Q: What does PBE give for BiSb (bismuth antimonide) [P21/m] (uniaxial strain ∥ [001]: -1%)?
A: The uniaxial stress, positive in tension is -0.681 GPa.